Calculated properties

r²SCAN+rVV10 gives In(101) in contact with LaOCl(001) (matlockite structure) (remark: this method failed a lab check: a work of adhesion's change between two substrates) an interface separation energy of 0.29 J/m2, a W<sub>ad</sub> (capped at 2γ_metal) of 0.29 J/m2 and a Young–Dupré contact angle of 116 deg.
DFT (r2SCAN) gives the interface between amorphous BLaO<sub>3</sub> and GaSb (remark: a learned potential made the glass; this method failed its lab check) a dielectric layer mass density of 4.724 g/cm^3 and an optical permittivity of the dielectric of 3.303.